Computed values

PBEsol on r²SCAN geometries run on GaP (F-43m), glide on (111) with slip vector 1/2[1-10], in the shuffle set, with 2×10²⁰ free electrons per cm³ (remark: not checked against measurements) finished: γ_usf, relaxed parallel as well as perpendicular to the slip plane = 1192 mJ/m²
transition-state theory on r²SCAN+rVV10 run on bare W(110) slab, reaction Mo(PhEt)2 → C16H19Mo* + H* (by C-H scission; Mo(PhEt)2 = bis(ethylbenzene)molybdenum) at a full inhibitor layer of 3-hexyne (bound by hexyne → C6H9* + ½ H2; 3.4 per nm²), 1.48 nm² cell, gas at 10 Pa (remark: not checked against measurements; a structure isn't fully relaxed; assumes that the H is carried off; with estimated vibrations) finished: log10(net TOF / s⁻¹) at 150 °C, without competing reactions = -13.4, log10(net TOF / s⁻¹) at 250 °C, without competing reactions = -11.4, log10(net TOF / s⁻¹) at 350 °C, without competing reactions = -10.0
LAK + Boltzmann transport with a constant mean free path run on NaSbZn (P4/nmm), r2SCAN structure (remark: the same calculation in r2SCAN missed its lab check; its Fermi surface is small, so slight doping could change this greatly; it has a gap, or nearly one, in some functional, so may be no metal; so anisotropic that a polycrystal's value can lie far from the mean) finished: apparent Hall density at T = 295 K based on the magnitude of the average RH = 0.0234 ×10²² cm⁻³, Hall-effect mobility at 295 K per nm of carrier mean free path = 14.5 cm2/V·s
scalar-relativistic PBE0 run on isolated neutral Cd–Hf atom pair, lowest electronic state found, relative to the separate atoms (remark: not checked against measurements; lacks spin-orbit coupling, which matters here) finished: interatomic potential energy U(r) at r = 1.1 Å = 160.7 eV, interatomic potential energy U(r) at r = 1.2 Å = 104.9 eV, interatomic potential energy U(r) at r = 1.3 Å = 69.46 eV, interatomic potential energy U(r) at r = 1.4 Å = 46.45 eV, interatomic potential energy U(r) at r = 1.5 Å = 31.41 eV, interatomic potential energy U(r) at r = 1.6 Å = 21.46 eV